Calculations on Mn_Al in corundum (alumina) (charge -1, spin 5/2, about C3 symmetry, nucleus: Al with 6 O at 1.81 to 1.98 Å, 3.63 Å from the atom with the most spin, mean of 3 alike) with PBEsol on HSE06 geometries (remark: the isotropic part lacks core polarization) yield a ²⁷Al isotropic hyperfine coupling constant of 1.73 MHz and a ²⁷Al anisotropic hyperfine constant b (A∥ = a + 2b) of 0.44 MHz.

With r²SCAN on HSE06 geometries, we obtain for the Ti_Al–Hᵢ center in wurtzite aluminum nitride [#186] (charge -1, spin 1/2, about Cs symmetry, nucleus: Al with 4 N at 1.86 to 1.90 Å, 3.13 Å from the atom with the most spin) (remark: the isotropic part lacks core polarization) a ²⁷Al isotropic hyperfine coupling constant of 20.3 MHz and a ²⁷Al anisotropic hyperfine constant b (A∥ = a + 2b) of 0.67 MHz.